Bi2Mn [Pnnm], fixed MnSb2 cell
functional: PBEsol
magnetic moment per atom: 0.35 μB/atom

CuNiPdHf [Pmmm]
functional: r2SCAN
heat of formation: -0.34 eV atom⁻¹

Co2P2SeS [P21]
functional: LDA
remark: doubtful: it includes the strain energy of another functional's geometry
heat of formation: -0.62 eV atom⁻¹

K2CaTa2O7 [I4/mmm]
functional: r2SCAN
remark: without LO-TO splitting
maximum zone-center phonon frequency (no LO-TO splitting): 812 cm-1

La2AlGaO6 [R-3]
functional: PET-OMat-S (machine-learned potential)
remark: doubtful: the cell is unstable against strain in DFT
G_VRH: 95.45 GPa
aggregate Young's modulus Y (VRH): 241.4 GPa
C11: 306.2 GPa
C12: 118.5 GPa
C13: 91.67 GPa
C33: 321.2 GPa

GaAl3In4O12 [P-1]
functional: PBEsol
average electron effective mass: 0.24 m0

Y6CN2O3 [C2/m]
functional: PBEsol
aggregate compressional wave velocity V_P: 7.114 km/s
transverse wave speed c_T in a polycrystalline solid: 4.274 km/s
θ_D from the mean sound velocity: 581.6 K

TiZrAs2 [R-3m]
functional: r2SCAN+SOC
mean density of states in a window of roughly ±0.2 eV centred on E_F: 0.624 states/eV per atom
average Fermi velocity: 4.323 10⁵ m/s

Au5Pt3 [R-3m]
functional: PBEsol
phonon-limited basal-plane resistivity at 300 K: 4.891 μΩ cm
phonon-limited resistivity along the c axis at 300 K: 3.484 μΩ cm
EPC constant λ: 0.151
electronic MFP λ_e (T = 300 K): 24.77 nm

Fe2CoSi [F-43m], on the lattice of Fe2CoGe
functional: LDA
mean density of states in a window of roughly ±0.2 eV centred on E_F: 0.610 states/eV per atom
average Fermi velocity: 3.277 10⁵ m/s
electron spin polarization in an energy window around E_F: 1.65 %
highest spin magnetic moment among all atomic sites: 2.788 Bohr magnetons

AgCa2LiI6 [R3]
functional: PBEsol+D3(BJ)
average electron effective mass: 0.96 m0

AlGa2AsSeS2 [Cm]
functional: r2SCAN
average electron effective mass: 0.18 m0

SnCo2Fe8Si [I4/mmm]
functional: PBEsol
heat of formation: -0.01 eV atom⁻¹

SnSr4P [P4/mmm]
functional: r2SCAN
heat of formation: -0.85 eV atom⁻¹

AlBN2 [Pm], +1% uniaxial strain along [100]
functional: LDA
cell volume per atom: 9.1 Å3/atom

PtB [Cmcm], fixed NiB cell
functional: PET-OMat-S (machine-learned potential)
remark: without LO-TO splitting
maximum zone-center phonon frequency (no LO-TO splitting): 853 cm-1